DFT results

Within r²SCAN+U, Fe2V2O7 (#12) is found to have an effective electron mass at 8° to the [10−1] direction of 2.5 m0, an effective mass of electrons along the crystallographic b axis of 6.7 m0 and an effective electron mass at 7° to the [101] direction of 7.3 m0.

Ca2CrF6 (#14) was studied in r²SCAN+U, where its me* (4° from [100]) equals 28 m0.

orthorhombic CsPbBr3 (Pnma) was studied in r²SCAN+rVV10, where its effective mass of electrons along the crystallographic b axis equals 0.30 m0, its conduction-band effective mass along a equals 1.4 m0 and its effective electron mass in the c direction equals 9.9 m0.

Within DFT-r2SCAN, Sn3PS4F3 (#146) is found to have an ab-plane effective electron mass of 2.3 m0 and an effective electron mass in the c direction of 0.73 m0.

Rb4Ge(P2S6)2 (#15) was studied in r²SCAN+rVV10, where its effective electron mass at 17° to the [101] direction equals 1.7 m0, its effective electron mass at 19° to the [10−1] direction equals 2.4 m0 and its effective mass of electrons along the crystallographic b axis equals 5.2 m0.

Within r²SCAN+rVV10, C15H16O2S2 (#2) is found to have an effective electron mass at 15° to the [111] direction of 3.5 m0, an effective electron mass at 15° to the [01−1] direction of 4.3 m0 and an effective electron mass at 27° to the [1−10] direction of 20 m0.

Na4Zr5O12 (#164) was studied in DFT-r2SCAN, where its ab-plane effective electron mass equals 0.68 m0 and its effective electron mass in the c direction equals 1.3 m0.

LiBaSmS3 (#62) was studied in DFT-r2SCAN, where its effective mass of electrons along the crystallographic b axis equals 0.32 m0, its effective electron mass in the c direction equals 0.61 m0 and its conduction-band effective mass along a equals 0.79 m0.